Simulation summary

Ru-Pd compound RuPd5 in #189 by LDA → V/N 14.0 Å³/atom
SnSi7 (tin silicide) in #8, +1.6% biaxial strain in the (001) plane by r²SCAN → lowest zone-centre optic mode frequency (negative when imaginary) 80.86 cm^-1
Tl2PbI3Cl in Cm by PBEsol → conduction-band effective mass 0.46 mₑ
AlAuO8Se2 in #12 by SevenNet-0 (machine-learned potential) (remark: without LO-TO splitting) → maximum zone-center phonon frequency (no LO-TO splitting) 881 cm^-1
Pt2AgGa in P4/mmm by HSE06 → Debye temperature from elastic wave velocities 261.3 K
TiO2 (titanium oxide) in #164 by r²SCAN+D3(BJ) → highest Gamma-point phonon wavenumber of the calculated cell 652.1 cm^-1
Co2HfSi2 (cobalt hafnium silicide) in #139, +3% biaxial strain in the (100) plane by r²SCAN-L → V/N 13.6 Å³/atom
GaAl3N3Sb in P3m1 by BEEF-vdW → density of states within about 0.2 eV of the Fermi energy 0.144 states/eV per atom
NaBeN (sodium beryllium nitride) in #194 by MACE-MPA-0 (machine-learned potential) → modulus of rigidity (Hill average) 60.53 GPa, VRH Young's modulus 149.5 GPa, second-order elastic constant C11 261.8 GPa, second-order elastic constant C12 73.81 GPa, second-order elastic constant C13 22.02 GPa, second-order elastic constant C33 141.4 GPa
AuC4N4Rb3 in #161, on the lattice of K3AuC4N4 by r²SCAN+SOC → calculated E_gap 4.59 eV
Sr2ZnO2Br2 in C2/m by r²SCAN-L → calculated E_gap 3.88 eV
TiMo2Ir in F-43m by vdW-DF-cx → density of states within about 0.2 eV of the Fermi energy 0.844 states/eV per atom, Fermi velocity averaged over the Fermi surface 3.225 10⁵ m/s